Within GW (G₀W₀@PBE), 2H-WSe2 (P63/mmc) is found to have a computed bandgap energy of 1.23 eV. Experimentally, WSe2 (P63/mmc) has a band gap of 1.2 eV (layer-type).

Within AM05, SrGa$_{2}$TiO$_{6}$ (R32, rhombohedral) (on the lattice of SrAl2TiO6) is found to have an electron effective mass m* of 1.14 m_0.

Within WC, RbNiCl$_{3}$ (P6$_{3}$/mmc, hexagonal) is found to have a highest spin magnetic moment among all atomic sites of 1.445 μB. When it is measured, the ordered moment is 1.5 μB (hexagonal, for Ni, 4.2 K).

WGeSi (I4mm, tetragonal) (+1.5% biaxial strain in the (100) plane) was studied in vdW-DF2, where its density of electronic states g(E) within roughly 0.2 eV on either side of the Fermi level equals 0.213 states/eV per atom and its average Fermi velocity equals 4.644 10⁵ m/s.

calcite-type CoCO$_{3}$ was studied in LAK, where its highest spin magnetic moment among all atomic sites equals 2.707 μB.

Within DFT-LDA, 1T-SnSSe (-1.5% biaxial strain in the (0001) plane) is found to have an E(ε) − E(0) of 4.779 meV per atom and an average in-plane stress (σ$_{xx}$ + σ$_{yy}$)/2 (tensile > 0) of -2.174 GPa.

TiV$_{2}$W$_{3}$N$_{6}$ (Imm2, orthorhombic) was studied in r²SCAN, where its a equals 5.514 Å, its unit-cell parameter b equals 8.498 Å, its lattice constant c equals 4.896 Å, its ρ equals 11.37 g/cm3, its average distance from each atom to its closest neighbor equals 2.122 Å and its d$_{min}$(W–first shell) equals 2.121 Å.

B1 ScN was studied in GGA-PBE, where its density of electronic states g(E) within roughly 0.2 eV on either side of the Fermi level equals 0.022 states/eV per atom, its G$_{VRH}$ equals 152.6 GPa, its E$_{Hill}$ equals 363.1 GPa, its stiffness matrix element C11 equals 373.2 GPa, its stiffness matrix element C12 equals 105.8 GPa and its stiffness matrix element C44 equals 166.7 GPa.

Within rigid-ion Morse (force field), GeSiO$_{4}$ (Pmn2$_{1}$, orthorhombic) (+2.4% biaxial strain in the (001) plane) is found to have a cell volume per atom of 9.1 Å³/atom.

Within GGA-PBEsol, MgAl$_{2}$SnO$_{6}$ (R32, rhombohedral) (at 12 GPa) is found to have a computed bandgap energy of 1.75 eV.

CoPt$_{2}$Ni (Pmmm, orthorhombic) (-4.5% biaxial strain in the (001) plane, other dimensions held) was studied in GGA-PBEsol, where its computed bandgap energy equals 0.00 eV.

Within MS2, Li$_{2}$PbPBi (P4mm, tetragonal) is found to have a density of electronic states g(E) within roughly 0.2 eV on either side of the Fermi level of 0.387 states/eV per atom.

rock-salt BaS (Fm$\bar{3}$m, cubic) was studied in r²SCAN, where its ν$_{VRH}$ equals 0.252, its longitudinal sound speed in the polycrystalline material equals 4.346 km/s, its aggregate shear-wave velocity V$_{S}$ equals 2.501 km/s and its θ$_{D}$ from elastic constants equals 256.7 K.

NaSbV$_{2}$O$_{6}$ (P4mm, tetragonal) was studied in PBE+U, where its highest spin magnetic moment among all atomic sites equals 1.050 μB.

Within PBE+D3(BJ), NaHHf$_{2}$O$_{5}$ (Cm, monoclinic) is found to have an electron effective mass m* of 0.61 m_0.

Within GGA-PBE, vacancy-ordered double perovskite Rb$_{2}$MoCl$_{6}$ is found to have a cell volume per atom of 29.1 Å³/atom.